{"compound": "Sc3Te2Se", "space_group": "R-3m", "system": "(01-15) surface", "method": "r²SCAN", "work function [eV]": 2.9}
{"compound": "(001) TlBa₃Cu₈Te₂Se₆ surface", "space_group": "P4/mmm, no. 123", "method": "r²SCAN", "work function [eV]": 2.7}
{"compound": "SrNiH3", "space_group": "Pm-3m", "system": "(110) surface, no spin", "method": "r²SCAN", "work function [eV]": 2.8}
{"compound": "(010) Zr₆ON₂ surface", "space_group": "Pnnm, no. 58", "method": "r²SCAN", "work function [eV]": 3.3}
{"compound": "Sc₇Ti₂TaN₁₀ (scandium titanium tantalum nitride)", "space_group": "P1̄, no. 2", "system": "(120)-oriented surface", "method": "r²SCAN", "work function [eV]": 2.2}
{"compound": "Zr8Re", "space_group": "C2/m", "system": "(11-3) surface", "method": "r²SCAN", "work function [eV]": 4.1}
{"compound": "Na4AuO", "space_group": "Cmcm", "system": "(010) surface", "method": "r2SCAN+rVV10", "work function [eV]": 2.9}
{"compound": "(0001) Zr₂CS₂ surface", "space_group": "P3̄m1, no. 164", "method": "r2SCAN+rVV10", "work function [eV]": 6.4}
{"compound": "(0001) intermetallic KBaAu₄ surface", "space_group": "P6/mmm, no. 191", "method": "r²SCAN", "work function [eV]": 1.7}
{"compound": "(011̄5) intermetallic MnNi₄Ga₃ surface", "space_group": "R3̄m, no. 166", "method": "r²SCAN", "work function [eV]": 4.4}
{"compound": "YSc₂Zr₂N₅ (yttrium scandium zirconium nitride)", "space_group": "R3̄m, no. 166", "system": "(101̄7)-oriented surface", "method": "r²SCAN", "work function [eV]": 2.0}
{"compound": "(101̄0) intermetallic Sc₄Hf₂Tc₃Al₃ surface", "space_group": "P3̄m1, no. 164", "method": "r²SCAN", "work function [eV]": 3.5}
{"compound": "(001) intermetallic Au₂Be surface", "space_group": "I4/mmm, no. 139", "method": "r²SCAN", "work function [eV]": 5.0}
{"compound": "(112̄2) Sc₂SiBSe surface", "space_group": "P6̄m2, no. 187", "method": "r²SCAN", "work function [eV]": 3.5}
{"compound": "CsCuHfTe₃ (cesium copper hafnium telluride)", "space_group": "Cmcm, no. 63", "system": "(011)-oriented surface", "method": "r2SCAN+rVV10", "work function [eV]": 4.2}
{"compound": "(104) intermetallic Pt₄HgZn₃ surface", "space_group": "P4/mmm, no. 123", "method": "r²SCAN", "work function [eV]": 5.0}
{"compound": "(110) Sc₆O₅N surface", "space_group": "P4/mmm, no. 123", "method": "r²SCAN", "work function [eV]": 2.2}
{"compound": "La₂RuN₃ (lanthanum ruthenium nitride)", "space_group": "Immm, no. 71", "system": "(001)-oriented surface", "method": "r2SCAN+rVV10", "work function [eV]": 2.5}
{"compound": "MgCuSn", "space_group": "F-43m", "system": "(110) surface", "method": "r²SCAN", "work function [eV]": 4.3}
{"compound": "(012) intermetallic TaNiIr surface", "space_group": "Pnma, no. 62", "system": "NM calculation", "method": "r²SCAN", "work function [eV]": 4.8}
{"compound": "Pt₁₂Ga₃Sb (platinum gallium antimonide)", "space_group": "P4/mmm, no. 123", "system": "(001)-oriented surface", "method": "r²SCAN", "work function [eV]": 4.3}
{"compound": "NaSc3S4", "space_group": "R-3m", "system": "(0001) surface", "method": "r²SCAN", "work function [eV]": 1.7}
{"compound": "(131) intermetallic VW₄Mo₄ surface", "space_group": "Fmmm, no. 69", "method": "r²SCAN", "work function [eV]": 4.3}
{"compound": "Nb2MoSe", "space_group": "P4/nmm", "system": "(001) surface", "method": "GGA-PBEsol", "work function [eV]": 4.0}